Simulation summary

r²SCAN run on Hf4RhZn3 in P4/mmm finished: average net Bader charge per Hf atom = 1.23 e, average net Bader charge per Rh atom = -1.75 e, average net Bader charge per Zn atom = -1.06 e